compound  symmetry  case  method  remark  result
Al₂NP  P3m1, No. 156  (112̄0) facet, film thickness 7.0 Å  PBEsol+D3  -  electron affinity (EA) 3.8 eV
SrFe2P4O14  P-1  Mn substituting for Fe (site 2 of 2), 1 in 4  GGA-PBE  not the ground state; doubtful  computed max. energy gap near EF 0.448 eV; computed energy gap between occupied and unoccupied states 0.448 eV
Cu₂MnSn  Cmcm, No. 63  (001) facet, film thickness 4.3 Å  MACE-MPA-0 (machine-learned potential)  -  surface energy per unit area 0.9 J m⁻²
TaWSi₄  Cmmm, No. 65  (010) facet, film thickness 11.9 Å  GGA-PBEsol  -  DOS within ~0.2 eV of EF 0.416 states/eV per atom
NiAgCu₂Al₂  P4mm, No. 99  (110) facet, film thickness 4.3 Å  AM05  doubtful: it includes the strain energy of another functional's geometry  surface energy per unit area 1.6 J m⁻²
Ag₆NbVO₈  C2, No. 5  -  PET-OMat-S (machine-learned potential)  -  atomic volume 16 Å^3/atom
caesium chloride  -  (110) film, thickness of about 8 Å, with substitution of the outermost Cs by Ag  PBE0@PBE  -  computed minimum direct energy gap 2.856 eV
rhombohedral tungsten(IV) sulfide  -  sheet, 2L  PBE+D3(BJ)  -  cleavage energy Ecl 0.6 J m⁻²